Within DFT (r2SCAN), In-doped tetragonal (P42/nmc) Hf0.5Zr0.5O2 with In on 12.5% of cation sites and compensating vacancies on 3.12% of O sites (stress-free, one quasi-random Hf14Zr14In4O62 cell) (remark: not checked against measurements; the tetragonal cell is distorted, and is tetragonal only on average; the cell is held, and may deform if free) is found to have a mean optical dielectric constant of 4.80. Within transition-state theory on ωB97M-V//r²SCAN+rVV10, the reaction [I]* + HfCp(NMe2)3 → NMe2* + [I]Hf(C5H5)(NMe2)2 (HfCp(NMe2)3 = (cyclopentadienyl)tris(dimethylamido)hafnium) at a full inhibitor layer of iodoethane (bound by EtI → C2H5* + I*; 1.7 per nm²) on amorphous HfO2 surface bearing 6.7 OH groups per nm² (1.19 nm² cell, gas at 10 Pa) (remark: not checked against measurements; from a constrained structure, not a true saddle; one patch of a glass that a learned potential made; with estimated vibrations) is found to have a common logarithm of the forward reaction rate coefficient (per second, from the adsorbed state) at 250 °C of -2.4. Magnéli phase O9Ti5 was studied in optB88-vdW//rev-vdW-DF2 (remark: open d shells are described poorly without a U; a lower electronic state may exist; only collinear orders in a small cell were searched), where its net magnetic moment per f.u. equals 0.90 μ_B and its maximum local magnetic moment equals 0.29 μ_B. gaseous MoCl5(NCO)⁻ (doublet, anion of: pentachloro(isocyanato)molybdenum) was studied in ωB97X-D3(BJ), where its charge on the Mo atom from Hirshfeld population analysis (HPA) equals 0.68 e, its lowest net atomic charge on Cl from Hirshfeld population analysis equals -0.28 e, its highest q_Hirshfeld among the Cl atoms equals -0.23 e, its Hirshfeld charge on the isocyanato ligand equals -0.33 e, its net Hirshfeld spin population at the Mo site equals 0.80 and its min. Hirshfeld spin on one Cl atom equals -0.01. Within r²SCAN ΔSCF on r²SCAN+rVV10 geometries, a surface O atom (bonded to 2 Zn, and to Al of the adsorbate; 0.2 Å above the adsorbate-free surface's top heavy atom) beside the adsorbed product of the step O-H* + AlCl3 → O-AlCl2* + HCl on hydroxyl-covered wurtzite-type ZnO(0001) bearing 5.6 bridge-bonded OH groups per square nanometer (coverage 0.92 per nm²) (remark: its lab check passed, but had no case like this; the slab has an unscreened polarization field; the product may have lower forms) is found to have an O 1s XPS shift due to final-state effects, measured from the substrate's own peak of 0.52 eV. gaseous CuCl(CNMe) (name: chloro(methyl isocyanide)copper) was studied in ωB97X-D3(BJ), where its distance between Cu and Cl equals 2.099 angstrom, its copper–carbon distance (centre to ligand) equals 1.847 angstrom and its ∠C–Cu–Cl equals 180 degrees. The reaction MoO2Cl2 → MoO2Cl* + Cl* at a full inhibitor layer of trimethoxy(propyl)silane (bound by Si(nPr)(OMe)3 → SiC5H13O2* + CH2O* + ½ H2; 2.0 per nm²) on bare W(110) (1.48 nm² cell, gas at 10 Pa) was studied in transition-state theory on optB88-vdW//r²SCAN+rVV10 (remark: not checked against measurements; the adsorbed precursor is ionized, so this holds only at about one per cell; the inhibitors move aside, over an unknown barrier; with estimated vibrations), where its log10 of the gross forward rate per site in s⁻¹ at 400 °C, not corrected for the reverse reaction equals 4.2. a single tungsten vacancy in a freestanding 2H-WS2 monolayer at a biaxial tensile strain of 2% was studied in r²SCAN+rVV10, where its thermodynamically stable charge state with the Fermi level at mid-gap equals 0.00 e. Within rev-vdW-DF2, the reaction Ru(EtCp)(dmpd)* + H* → Ru(dmpd)* + EtCpH* on Ru(0001) precovered with 10.1 H per nm² (1.59 nm² cell, EtCpH: 1-ethylcyclopentadiene, dmpd: 2,4-dimethylpentadienyl) (remark: this method missed its lab check on clean surfaces' barriers; the search may have missed a lower arrangement of the layer; the clean surface's value is doubtful; only an estimate, as no saddle converged; the clean surface's cell may differ in width; it binds differently on the clean surface) is found to have a ΔΔE_TS (covered − clean, each vs. gas phase) of 1.11 eV. the gas-phase reaction SiF3(OiPr) → SiF3(OH) + propene was studied in PBE0-D3(BJ) (remark: not checked against measurements), where its single-step enthalpy barrier at 298 K equals 218.7 kJ/mol and its ΔS^‡ for one step at 298 K, 1 bar equals 7 J/(mol K). the reaction SiCl3I* → SiCl3* + I* on Si-terminated hexagonal MoSi2(10-11) was studied in harmonic transition-state theory on RPBE//rev-vdW-DF2 (remark: the surface itself rearranges), where its log10 of the backward rate constant in site⁻¹ s⁻¹ at 300 °C and unit coverages equals 2.2. Zr substituting for Al at the Σ9 (221)[1-10] symmetric tilt grain boundary in CsCl-type NiAl (one solute atom per 0.74 nm²) was studied in RPBE (remark: not checked against measurements; the cut leaves faces that lie above the crystal's plain ones), where its Rice-Wang change in work of separation per solute atom, solute at its most stable site on either fracture surface (negative if embrittling) equals 0.00 eV. Within r²SCAN-D4//ωB97X-D3(BJ), the gas-phase dissociative electron attachment e⁻ + Hf(NMe2)3(OH) → Hf(NMe2)2(OH)⁻ + NMe2 (remark: not checked against measurements) is found to have a thermochemical reaction threshold ΔE(0 K) of 3.64 eV. A surface Ga atom (bonded to 4 O, and to N of the adsorbate; 0.8 Å below the adsorbate-free surface's top heavy atom) beside intact adsorbed Hf(NMe2)4 on amorphous InGaZnO4 bearing 6.9 OH groups per square nanometer (coverage 0.86 per nm²) was studied in HSE06 ΔSCF on r²SCAN+rVV10 geometries (remark: its lab check passed, but had no case like this; one small patch, and a learned potential made the glass; the surface is metastable, as it has a lower form; its calibration, in a metal, may not carry over), where its binding energy Eb of the gallium 2p3/2 level with respect to the vacuum level of the surface without adsorbates (calibrated to one measured line) equals 1121.89 eV. polar orthorhombic (Pca21) Hf0.5Zr0.5O2 with Ga on 12.5% of the cation sites and compensating vacancies on 3.12% of the O sites ((001) film at -2% biaxial strain, one quasi-random Hf14Zr14Ga4O62 cell, single domain, axis 1 the long one and 3 along the polarization as counted from fluorite) was studied in DFT (LDA) (remark: not checked against measurements), where its elastic constant C11 equals 375 GPa, its elastic constant C22 equals 346 GPa, its elastic constant C33 equals 381 GPa, its elastic constant C23 equals 127 GPa, its elastic constant C13 equals 107 GPa and its elastic constant C12 equals 162 GPa. An O atom (neighbours Ga at 1.86 Å (which has 3 O), Zn at 1.92 Å (4 O), Zn at 2.01 Å (5 O), Zn at 2.07 Å (4 O); 2.94 Å from the defect) at an O vacancy (charge +1; the missing O was bonded to 1 Ga and 2 Zn; nearest metals Ga at 1.9 Å, Zn at 2.2 Å, Zn at 2.3 Å, Zn at 3.3 Å and Zn at 3.4 Å) in gallium zinc oxide (amorphous, 1 Ga per 2 Zn) was studied in HSE06 on r²SCAN geometries (remark: not checked against measurements; a learned potential made the glass; this form is never the stable one in HSE06), where its ¹⁷O Fermi contact term equals -55.3 MHz, its smallest-magnitude principal component of the oxygen-17 hyperfine interaction equals -46.3 MHz, its oxygen-17 principal hyperfine parameter A of intermediate magnitude equals -46.8 MHz and its ¹⁷O hyperfine coupling Azz (largest-magnitude principal value) equals -72.9 MHz. the reaction SiCl4* → SiCl3* + Cl* on Ni/Si-terminated NiSi(111) precovered with 2.6 Si per nm² (1.16 nm² cell) was studied in RPBE//rev-vdW-DF2 (remark: the reactant is unbound in this method, so this means little), where its activation energy from the adsorbed reactant equals 0.87 eV. Within HSE06//r²SCAN+rVV10, HF adsorbed at 2.3 nm⁻² on fluorinated bixbyite In2O3(111) bearing 3.4 bridge-bonded F per nm² (1.78 nm² cell) (remark: a rebuilt layer, which a real surface needn't reach) is found to have a slab VBM vs. vacuum of -8.17 eV and an E_CBM − E_vac of the slab of -5.32 eV. The tantalum interstitial in wurtzite gallium nitride was studied in DD-RSH-CAM, where its d_min(Ta–N), q = +5 equals 1.85 angstrom and its d_min(Ta–N), q = +1 equals 2.00 angstrom. WF6 on partially silylated alpha-cristobalite SiO2(101) with 2.4 OSiMe3 and 2.4 OH per nm² (coverage 0.61 per nm², intact) was studied in rev-vdW-DF2//r²SCAN+rVV10 (remark: not checked against measurements; one of several forms of this termination), where its ΔE_ads (negative means binding) equals -0.20 eV. Within r²SCAN+rVV10, one H2O molecule in SiOₓ glass (x = 1.75, simulated as Si40O70) (at one cell's bottleneck, in a ring of 8 Si and 7 O atoms, centred 2.43 Å from the nearest atom of the undisturbed glass, closest contact H to O 1.85 Å, at the transition state) (remark: the glass is a bond-switching model) is found to have a sum of the net Bader charges of the molecule's atoms of -0.01 e, an internuclear distance of the longest bond in the molecule of 0.968 angstrom, a displacement of the most displaced atom of the amorphous host of 0.28 angstrom and a host strain energy of 0.18 eV. a Ga vacancy with added 3 H near the interface of amorphous Al2O3 on amorphous InGaZnO4 (0.4 Å into the amorphous InGaZnO4 from interface 1) was studied in hybrid DFT (HSE06) (remark: one site in one model), where its net spin moment of the cell at charge +3 equals 1 μ_B and its maximum on-site spin moment from Hirshfeld partitioning, on O, charge state +3 equals 0.54 μ_B. Within r²SCAN+rVV10, the polar Pca2₁ phase of HfO2 with 9.38 cat.% Sr and compensating vacancies on 4.69% of O sites (stress-free, one quasi-random Hf29Sr3O61 cell, single domain, axis 1 the long one and 3 along the polarization as counted from fluorite) (remark: the polar phase is strongly distorted; functionals disagree widely) is found to have a clamped-ion piezoelectric constant e33 of 0.40 C/m² and an internal-strain contribution to the piezoelectric constant e33 of -0.96 C/m². Vacancy-mediated nitrogen diffusion on the oxygen sublattice in rutile tin dioxide (space group P42/mnm, #136) (path: the lowest for long-range travel along one line, charge +1) was studied in hybrid DFT (HSE06) (remark: not checked against measurements), where its Em equals 2.12 eV.